Compound & Symmetry & System & Functional & Energy relative to the unstrained structure [meV/atom] & Longitudinal stress in uniaxial tension (+) or compression (−) [GPa] \\
\hline
hexagonal Si3Sb4 & P63/m, #176 & -1.5% uniaxial deformation along [1-100] & PET-OMAD-S (machine-learned potential) & 0.446 & -0.370 \\